Computed values

| formula | case | method | remark | result |
|---|---|---|---|---|
| coherently strained Si0.75Ge0.25 on (001) silicon | Si atom (bonded to 3 Si at 2.35 to 2.40 Å; 2.1 Å from the defect's centre; 7.6 Å into the Si from the other interface) at a Si vacancy (charge -1; spin moment 1 μB; 7.5 Å into the Si from the interface) in a stack | HSE06 ΔSCF | atoms' shifts narrowly missed their lab check; one small model of the interface; the mean of any spin-split line; includes a move of the unpaired electrons, which photoemission may not show; the frozen core made Si's shifts 12% too large in test molecules | XPS binding-energy shift of Si 2p from the same atom's defect-free value -1.00 eV |
| SiO2 on (110) silicon | Si atom (bonded to 2 O at 1.61 to 1.62 Å and 2 Si at 2.31 to 2.35 Å; bonded to the added O; 0.9 Å into the Si from the interface) at interstitial O (charge 0; 0.3 Å into the Si from the interface) in a stack | PBEsol ΔSCF on HSE06 geometries | atoms' shifts narrowly missed their lab check; one small model of the interface; the frozen core made Si's shifts 12% too large in test molecules | Si 2p BE shift (zero at the mean line inside defect-free Si) 1.31 eV; initial-state contribution to the Si 2p core-level shift relative to the mean line position inside the defect-free Si 0.55 eV; screening contribution to the Si 2p binding-energy shift with respect to the average inside the silicon without the defect 0.76 eV |
| SiO2 on 4H-SiC(1-100) | Si atom (bonded to 3 C at 1.83 to 1.88 Å and 1 Si at 2.25 Å; bonded to the added Si; 1.3 Å into the 4H-SiC from the interface) at Si on C's site (charge 0; 0.2 Å into the amorphous SiO2 from the interface) in a stack | PBEsol ΔSCF on HSE06 geometries | atoms' shifts narrowly missed their lab check; one small model of the interface; the frozen core made Si's shifts 12% too large in test molecules | XPS binding-energy shift of Si 2p from the same atom's defect-free value -0.50 eV; initial-state Si 2p binding energy shift relative to the same atom in the defect-free structure -0.35 eV; core-hole screening contribution to the Si 2p shift with respect to the same atom in the absence of the defect -0.15 eV |
| nitrided SiO2 on Si0.75Ge0.25(110) coherently strained to Si | Si atom (bonded to 2 Si at 2.35 to 2.37 Å and 1 Ge at 2.42 Å; 0.0 Å from the defect's centre; 0.6 Å into the Si0.75Ge0.25 from the interface) at a Si dangling bond (backed by two Si and one Ge) (charge -1; 0.6 Å into the Si0.75Ge0.25 from the interface) in a stack | PBEsol ΔSCF on HSE06 geometries | atoms' shifts narrowly missed their lab check; one small model of the interface; the frozen core made Si's shifts 12% too large in test molecules | Si 2p core-level shift (CLS) from the mean binding energy inside the Si0.75Ge0.25 in the absence of the defect -1.20 eV; Si 2p binding energy shift due to initial-state effects, relative to the line averaged over the Si0.75Ge0.25 interior before the defect is introduced -1.27 eV; screening contribution to the Si 2p core-level shift, referenced to the average inside the Si0.75Ge0.25 without the defect 0.07 eV |
| hafnon (HfSiO4) | Sc substitutional on Hf, charge -1, atom: Si with 4 O at 1.61 to 1.63 Å, 3.0 Å from the defect | r2SCAN ΔSCF | such values missed their lab check; the frozen core may make Si's shifts 10 to 20% too large | Si 2p core-level binding energy shift from the defect-free crystal -0.49 eV; Si 2p BE shift due to initial-state effects, relative to the perfect lattice -0.49 eV; screening contribution to the Si 2p binding-energy shift with respect to the pristine crystal 0.00 eV |
| HfO2/SiO2 on Si0.75Ge0.25(001) strained to Si | Si atom (bonded to 1 F at 1.60 Å, 1 O at 1.65 Å, 1 Si at 2.31 Å and 1 Ge at 2.33 Å; bonded to the added F; 0.7 Å into the Si0.75Ge0.25 from the Si0.75Ge0.25/SiO2 interface at the channel's upper face) at a Si dangling bond (backed by one Ge, one O and one Si) with added F (charge 0; 0.2 Å into the Si0.75Ge0.25 from the Si0.75Ge0.25/SiO2 interface at the channel's upper face) in a stack | PBEsol ΔSCF on HSE06 geometries | atoms' shifts narrowly missed their lab check; one small model of the interface; the alloy is an ordered stand-in; the frozen core made Si's shifts 12% too large in test molecules | Si 2p core-level shift (CLS) from the mean binding energy inside the Si0.75Ge0.25 in the absence of the defect 1.70 eV; Si 2p binding energy shift due to initial-state effects, relative to the line averaged over the Si0.75Ge0.25 interior before the defect is introduced 0.96 eV; screening contribution to the Si 2p core-level shift, referenced to the average inside the Si0.75Ge0.25 without the defect 0.74 eV |
| Si3N4 on the polar faces of Al0.25Ga0.75N | Si atom (bonded to 4 N at 1.68 to 1.85 Å; 2.4 Å from the defect's centre; 1.6 Å into the amorphous Si3N4 from the interface at the N face (000-1) of Al0.25Ga0.75N) at an N vacancy (charge +3; 0.8 Å into the Al0.25Ga0.75N from the interface at the N face (000-1) of Al0.25Ga0.75N) in a stack | PBEsol ΔSCF on HSE06 geometries | atoms' shifts narrowly missed their lab check; one small model of the interface; a final state kept from drawing electrons into an empty level; the frozen core made Si's shifts 12% too large in test molecules | XPS binding-energy shift of Si 2p from the same atom's defect-free value 1.43 eV; initial-state Si 2p binding energy shift relative to the same atom in the defect-free structure 1.49 eV; core-hole screening contribution to the Si 2p shift with respect to the same atom in the absence of the defect -0.06 eV |
| 4H-SiC | Tc substitutional on Si, 4H polytype, charge -1, on the Si site with 4 C at 1.89 to 1.90 Å, atom: Si with 4 C at 1.83 to 1.90 Å, 3.1 Å from the defect | r2SCAN ΔSCF | such values missed their lab check; the frozen core may make Si's shifts 10 to 20% too large | Si 2p core-level shift relative to the same site in the perfect crystal -0.60 eV; Si 2p XPS chemical shift vs. the mean of all silicon sites in the defect-free crystal -0.62 eV; initial-state Si 2p binding-energy shift with respect to the corresponding site in the pristine crystal -0.51 eV; final-state contribution to the Si 2p core-level shift relative to the same site in the perfect crystal -0.09 eV |
| Si4O5N2 on (001) silicon | Si atom (bonded to 1 O at 1.59 Å and 3 Si at 2.35 to 2.36 Å; bonded to the added O; 0.9 Å into the Si from the interface) at a Si dangling bond (backed by three Si, a model of the Pb1 centre) with added O (charge -1; 0.2 Å into the Si from the interface) in a stack | PBEsol ΔSCF on HSE06 geometries | atoms' shifts narrowly missed their lab check; one small model of the interface; the frozen core made Si's shifts 12% too large in test molecules | XPS binding-energy shift of Si 2p from the same atom's defect-free value 0.11 eV; initial-state Si 2p binding energy shift relative to the same atom in the defect-free structure -0.03 eV; core-hole screening contribution to the Si 2p shift with respect to the same atom in the absence of the defect 0.14 eV |
| pseudomorphic Si0.5Ge0.5 on Si(001) | Si atom (bonded to 2 Si at 2.35 to 2.61 Å and 2 Ge at 2.40 to 2.48 Å; 2.0 Å from the defect's centre; 4.6 Å into the Si0.5Ge0.5 from the interface) at a Si vacancy (charge -2; 3.5 Å into the Si0.5Ge0.5 from the interface) in a stack | PBEsol ΔSCF on HSE06 geometries | atoms' shifts narrowly missed their lab check; one small model of the interface; the frozen core made Si's shifts 12% too large in test molecules | XPS binding-energy shift of Si 2p from the same atom's defect-free value -0.58 eV; initial-state Si 2p binding energy shift relative to the same atom in the defect-free structure -0.37 eV; core-hole screening contribution to the Si 2p shift with respect to the same atom in the absence of the defect -0.21 eV |
| HfSiO4 on Si(001) | Si atom (bonded to 3 O at 1.62 to 1.65 Å and 1 Si at 2.39 Å; 1.2 Å from the defect's centre; 6.1 Å into the amorphous HfSiO4 from the interface) at an O vacancy (charge 0; 5.7 Å into the amorphous HfSiO4 from the interface) in a stack | PBEsol ΔSCF on HSE06 geometries | atoms' shifts narrowly missed their lab check; one small model of the interface; the frozen core made Si's shifts 12% too large in test molecules; includes this model's interface dipole | Si 2p BE shift (zero at the mean line inside defect-free Si) 2.31 eV; initial-state contribution to the Si 2p core-level shift relative to the mean line position inside the defect-free Si 0.75 eV; screening contribution to the Si 2p binding-energy shift with respect to the average inside the silicon without the defect 1.56 eV |
| Si2N2O on (001) silicon | Si atom (bonded to 3 O at 1.63 to 1.66 Å and 1 Si at 2.47 Å; 1.4 Å from the defect's centre; 1.3 Å into the amorphous Si2N2O from the interface) at an O vacancy (charge 0; 0.1 Å into the Si from the interface) in a stack | HSE06 ΔSCF | atoms' shifts narrowly missed their lab check; one small model of the interface; the frozen core made Si's shifts 12% too large in test molecules; includes this model's interface dipole | Si 2p BE shift (zero at the mean line inside defect-free Si) 2.95 eV |